Calculated properties

With r2SCAN on a learned potential's paths, we obtain for Nb vacancy hopping in Nb (path: the easiest) a barrier height for migration of 0.47 eV.
Calculations on the (101) surface plane of alpha-cristobalite GeO<sub>2</sub> [P4<sub>1</sub>2<sub>1</sub>2, #92] (outermost layer O, subsurface O and Ge) with r2SCAN yield a surface energy σ of 0.99 J/m^2.